Calculated properties

Cd substituting for Al in Ta2AlC MAX phase in P63/mmc (1 in 8) was studied in PBEsol, where its a equals 3.075 Å, its lattice constant c equals 13.96 Å, its average bond length at the dopant site (12 nearest neighbors) equals 2.986 Å and its lattice volume change on a per-atom basis equals 0.938 %.

Within HSE06, Sr incorporated on the Ta sublattice (site 1 of 2) in triclinic bismuth orthotantalate in P-1 (substituted fraction x = 1/4) is found to have an a of 5.384 Å, a lattice constant b of 8.206 Å, a lattice constant c of 7.686 Å, an average bond length at the dopant site (6 nearest neighbors) of 2.439 Å and a lattice volume change on a per-atom basis of 2.242 %.

Au substituting for Ru in Nb6RuIn in Pm-3 (1 in 4) was studied in r²SCAN, where its a equals 5.231 Å, its average bond length at the dopant site (12 nearest neighbors) equals 2.958 Å and its lattice volume change on a per-atom basis equals 0.727 %.

Within r²SCAN, monoclinic MgPb2SnTe4 in P2/m is found to have an a of 7.760 Å, a lattice constant b of 4.487 Å and a lattice constant c of 7.818 Å.

triclinic Pb3Se2Br2 in P-1 was studied in r²SCAN, where its a equals 4.363 Å, its lattice constant b equals 7.539 Å, its lattice constant c equals 7.956 Å, its volumetric mass density equals 6.353 g/cm3, its average distance from each atom to its closest neighbor equals 2.964 Å and its average distance d_avg from Se to the 5 nearest atoms equals 3.015 Å. Experiment gives Pb3Se2Br2 (cubic) a density of 7.707 g/cm³ (X-ray density).

Within r²SCAN, Te incorporated on the As sublattice in tetragonal B4P2AsSb in P-4m2 (substituted fraction x = 1/8) is found to have an a of 3.379 Å, a lattice constant c of 9.626 Å, an average bond length at the dopant site (4 nearest neighbors) of 2.227 Å and a lattice volume change on a per-atom basis of 0.911 %.

Within r²SCAN, trigonal Sr3NbFe2O9 in P-3m1 is found to have an a of 5.544 Å and a lattice constant c of 6.817 Å.

Within r²SCAN, monoclinic ordered Sc0.125In0.75Ga0.125N in C2/m is found to have an a of 21.28 Å, a lattice constant b of 3.242 Å and a lattice constant c of 5.629 Å.

Within r²SCAN, Sr2Au2Ge3 in P21/m is found to have an a of 4.642 Å, a lattice constant b of 7.133 Å and a lattice constant c of 10.01 Å.

Within r²SCAN, monoclinic CuIn2S2Se2 in C2 is found to have an a of 7.763 Å, a lattice constant b of 11.43 Å and a lattice constant c of 5.505 Å.

Within r²SCAN, tetragonal ordered ZnGe0.5Si0.5N2 in I-42m is found to have an a of 4.309 Å and a lattice constant c of 9.227 Å.

Within r²SCAN, orthorhombic Pt3Si in Pnma is found to have an a of 5.654 Å, a lattice constant b of 7.569 Å, a lattice constant c of 5.550 Å, a volumetric mass density of 17.15 g/cm3, an average distance from each atom to its closest neighbor of 2.367 Å and a minimum atomic pair distance r_min of 2.352 Å. In the lab, Pt3Si (Pnma) shows a density of 17.19 g/cm³ (β, CFe3 type).